We ran GAM on AsSeCl (space group P63mc) (remark: doubtful: it includes the strain energy of another functional's geometry) and found that its E_f is -0.3 eV/atom.
When Hf2V4CN5 (space group P3m1) is calculated with MS1 (remark: doubtful: it includes the strain energy of another functional's geometry), the E_f is -1.1 eV/atom.
We ran DFT (LDA) on NbRh2Al (space group P4/mmm) (remark: doubtful: it includes the strain energy of another functional's geometry) and found that its E_f is -0.8 eV/atom.
We ran DFT (PBEsol) on Cd6Se3TeS2 (space group P31m) and found that its E_f is -0.6 eV/atom.
When Sn2Ge2STe2Se (space group Pm) is calculated with rVV10, the E_f is -0.3 eV/atom.
We ran DFT (r2SCAN) on LiAgPbSnS2Se2 (space group P1) and found that its E_f is -0.7 eV/atom.
When rubidium sodium cadmium oxide (RbNaCdO2) (space group C2/m) is calculated with DFT (PBEsol), the E_f is -1.1 eV/atom.
We ran vdW-DF2 on La4Ga2Si5Ge (space group C2) (remark: doubtful: it includes the strain energy of another functional's geometry) and found that its E_f is -0.5 eV/atom.
When LiC2Se2 (space group C2/m) is calculated with DFT (r2SCAN), the E_f is 0.0 eV/atom.
When hafnium tungsten silicide (HfWSi) (space group Pnma) is calculated with PET-OMat-S (machine-learned potential), the E_f is -0.6 eV/atom.
When cesium iron fluoride (Cs2FeF5) (space group P4/mmm) is calculated with DFT (r2SCAN), the E_f is -2.9 eV/atom.
When the Mg-Pt compound MgPt2 (space group P-62m) is calculated with r²SCAN+SOC, the E_f is -0.6 eV/atom.
When calcium bismuth tin oxide (CaBi2SnO6) (space group R3) is calculated with SCAN+rVV10, the E_f is -1.9 eV/atom.
We ran hybrid DFT (HSE06) on NbTi3C2Si2 (space group Pmm2) and found that its E_f is -0.3 eV/atom.
We ran r²SCAN+rVV10 on Ga3AlAs2Sb2 (space group Pmm2) and found that its E_f is -0.3 eV/atom.
We ran MS0 on SrPt2SiAl (space group I-4m2) and found that its E_f is -0.9 eV/atom.
When HfAuAl (space group F-43m) is calculated with DFT (PBEsol), the E_f is -0.5 eV/atom.
When Sn3Si4 (space group R-3m) is calculated with DFT (r2SCAN), the E_f is 0.1 eV/atom.
When Zr3STe5 (space group P3m1) is calculated with r²SCAN+rVV10, the E_f is -1.2 eV/atom.
We ran hybrid DFT (HSE06) on ordered Ga0.5Al0.5Sb (space group Pmc21) (remark: doubtful: it includes the strain energy of another functional's geometry) and found that its E_f is -0.3 eV/atom.
When Li2MgGeSe3S (space group P1) is calculated with DFT (r2SCAN), the E_f is -1.1 eV/atom.
We ran r²SCAN+D3(BJ) on potassium sodium scandium selenide (K2NaSc3Se6) (space group Cm) (remark: doubtful: it includes the strain energy of another functional's geometry) and found that its E_f is -1.9 eV/atom.
We ran DFT (PBEsol) on scandium niobium vanadium phosphide (ScNbV2P2) (space group I4mm) and found that its E_f is -1.1 eV/atom.
When In4Al3As2Sb5 (space group R3m) is calculated with vdW-DF-cx (remark: doubtful: it includes the strain energy of another functional's geometry), the E_f is -0.1 eV/atom.